gaseous ZrCp2Me (name: bis(cyclopentadienyl)(methyl)zirconium) was studied in binary-encounter-Bethe (BEB) theory on Hartree-Fock orbitals with an ωB97M-V threshold (remark: not checked against measurements; Hartree-Fock's electronic state may differ from DFT's), where its peak electron-impact TICS equals 29.8 Å² and its electron energy at the peak of the ionisation cross section equals 71 eV.
gaseous WOBr4 (name: tetrabromooxotungsten) was studied in binary-encounter-Bethe (BEB) theory on Hartree-Fock orbitals with an ωB97M-V threshold (remark: not checked against measurements; Hartree-Fock's electronic state may differ from DFT's), where its peak electron-impact TICS equals 19.5 Å² and its electron energy at the peak of the ionisation cross section equals 68 eV.
Within binary-encounter-Bethe (BEB) theory on Hartree-Fock orbitals with an ωB97M-V threshold, gaseous TiF2 (name: titanium difluoride) (remark: not checked against measurements; Hartree-Fock's electronic state may differ from DFT's) is found to have a peak electron-impact TICS of 5.23 Å² and an electron energy at the peak of the ionisation cross section of 108 eV.
gaseous InCl(OH) (name: chloro(hydroxo)indium) was studied in binary-encounter-Bethe (BEB) theory on Hartree-Fock orbitals with an ωB97M-V threshold (remark: not checked against measurements), where its peak electron-impact TICS equals 8.74 Å² and its electron energy at the peak of the ionisation cross section equals 80 eV.
gaseous ZrCl (name: zirconium monochloride) was studied in binary-encounter-Bethe (BEB) theory on Hartree-Fock orbitals with an ωB97M-V threshold (remark: not checked against measurements; Hartree-Fock's electronic state may differ from DFT's; a ground state's spin is unsure), where its peak electron-impact TICS equals 9.43 Å² and its electron energy at the peak of the ionisation cross section equals 56 eV.
Within binary-encounter-Bethe (BEB) theory on Hartree-Fock orbitals with an ωB97M-V threshold, gaseous BH(NEt2) (name: (diethylamido)hydridoboron) (remark: not checked against measurements) is found to have a peak electron-impact TICS of 14.9 Å² and an electron energy at the peak of the ionisation cross section of 74 eV.
Within binary-encounter-Bethe (BEB) theory on Hartree-Fock orbitals with an ωB97M-V threshold, gaseous Si(nPr)Cl2 (name: dichloro(propyl)silicon) (remark: not checked against measurements) is found to have a peak electron-impact TICS of 16.9 Å² and an electron energy at the peak of the ionisation cross section of 71 eV.
gaseous SnMe3(OMe) (name: methoxotrimethyltin) was studied in binary-encounter-Bethe (BEB) theory on Hartree-Fock orbitals with an ωB97M-V threshold (remark: not checked against measurements), where its peak electron-impact TICS equals 16.9 Å² and its electron energy at the peak of the ionisation cross section equals 74 eV.